Simulation summary

r²SCAN gives Ga2SnO4 (Ama2) a mean electron effective mass of 0.96 m_e. r2SCAN+rVV10 gives Tl2AsCl5 (I4mm) an electron density of states mass of 1.8 m_e, an effective density of conduction states at 300 K of 6.1e+19 per cm³, a distance to the next conduction band of 0.88 eV, a hole mass of 2.5 m_e, a hole density of states mass of 2.6 m_e and an effective density of valence states at 300 K of 1.1e+20 per cm³. r²SCAN gives CsAuF4 (Immm) an electron density of states mass of 10 m_e, an effective density of conduction states at 300 K of 8e+20 per cm³, a distance to the next conduction band of 0.07 eV, a hole mass of 2.9 m_e, a hole density of states mass of 5.4 m_e and an effective density of valence states at 300 K of 3.1e+20 per cm³. r2SCAN+U predicts that MgIn6WO12 (P-1) has an electron density of states mass of 0.27 m_e, an effective density of conduction states at 300 K of 3.5e+18 per cm³, a distance to the next conduction band of its spin of 1.53 eV, a hole mass of 22 m_e, a hole density of states mass of 12 m_e and an effective density of valence states at 300 K of 1.1e+21 per cm³. r2SCAN+U predicts that Na3Mg2MoO6 (C2/m) has an electron mass (along a) of 2.1 m_e and an electron mass (along b) of 15 m_e. r²SCAN gives Sc6Pt2C (P21/c) a states at Fermi level with spin-orbit coupling of 0.81 per eV per atom and a cohesive energy with spin-orbit coupling of 5.53 eV/atom. r2SCAN+rVV10 predicts that Ba4SiI3 (P2/c) has a plasma frequency of 2.35 eV, a rms Fermi velocity of 4.98 ×10⁵ m/s, a resistivity times mean free path of 45.6 ×10⁻¹⁶ Ω m², a lowest plasma frequency of 2.26 eV, a highest plasma frequency of 2.49 eV and a resistivity times mean free path along best axis of 39.8 ×10⁻¹⁶ Ω m². r2SCAN+rVV10 predicts that RbNa2PuBr6 (R3) has an electron density of states mass of 22 m_e, an effective density of conduction states at 300 K of 2.6e+21 per cm³, a distance to the next conduction band of its spin of 0.01 eV, a distance to the conduction bottom of the other spin of 1.68 eV, a hole density of states mass of 22 m_e and an effective density of valence states at 300 K of 2.5e+21 per cm³.